Calculated properties

At the HISS level, the (11-20) face of InSiO3 in P-31m (film thickness 9.5 Å) shows an E_vac − E_VBM of 8.43 eV.

According to r²SCAN, the (111) surface of AuCu3-type YSn3 in Pm-3m (10.7 Å film) has a mean nearest-neighbour distance of 3.135 angstrom, a height difference between the highest and lowest nuclei in the film of 8.306 angstrom and a minimum interatomic distance of 3.116 angstrom.

According to HSE, ZrCu2Ga in Fm-3m has an electronic DOS in a window of about ±0.4 eV centered on the Fermi energy of 0.246 states/eV per atom.

At the BLYP level, VCoSi in Pnma shows a calculated bandgap energy of 0.00 eV.

According to r²SCAN, Zn2SnGeP4 in Pm has a volume of 21.3 A^3/atom.

According to GGA-PBEsol, the (11-20) face of Rb2LiAlF6 in P-3m1 (film thickness 5.9 Å) has a calculated smallest direct gap of 5.846 eV.

According to HSE, the (001) face of K2TeBr4I2 in C2/m (film thickness 6.4 Å) has a conduction band minimum below the vacuum level of 3.72 eV.

According to PET-OMat-S (machine-learned potential), MgZnSe2 in Pna21 has a ΔE_f of -0.97 eV per atom.

According to rVV10, an atomically thin sheet of Sb2SeTe2 in P21/m (1 monolayer) has a cleavage energy E_cl of 0.41 J/m^2.

At the N12 level, Cd on the Ag site (Cd_Ag) in Ca2Pd2Ag in C2/m (1 of 6 replaced) (remark: doubtful: it includes the strain energy of another functional's geometry) shows a substitutional energy of -0.35 eV.

At the r²SCAN level, Te on the Br site (Te_Br) in a sheet of Sr2SeBr2 (1 of 14 replaced) shows a total spin magnetic moment of the cell of 1 μB and a maximum site-projected spin moment of 0.660 μB.

According to HSE, a neutral missing Tl atom (V_Tl) in FrTl2F7 in Cmmm (30-atom host supercell, chemical potentials taken from the elemental phases) (remark: doubtful: it includes the strain energy of another functional's geometry) has a ΔE_f of 10.38 eV.

At the r²SCAN+D3(BJ) level, Sn3Ge2S2Se8 in Cm shows a directional harmonic mean hole mass ⟨1/m_h*⟩⁻¹ of 0.495 m_0.

According to MACE-MPA-0 (machine-learned potential), ordered Hf0.2Ti0.8C in I4/m has a C44 of 169.8 GPa, a Voigt-Reuss-Hill Poisson ratio ν_VRH of 0.198, a longitudinal acoustic velocity (polycrystalline average) of 8.728 km s⁻¹, a polycrystalline transverse sound velocity of 5.356 km s⁻¹ and a θ_D from elastic constants of 797.9 K.

At the HSE level, FeCo3 in I4/mmm shows an electronic DOS in a window of about ±0.2 eV centered on the Fermi energy of 0.463 states/eV per atom, a spin polarisation of the electronic states near the Fermi level of -55.41 % and a maximum site-projected spin moment of 3.171 μB.

At the r²SCAN+D3(BJ)-ATM level, a neutral N vacancy (site 4 of 5) in InGa5N5As in Cm (36-atom cell) shows an electronic DOS in a window of about ±0.4 eV centered on the Fermi energy of 0.106 states/eV per atom.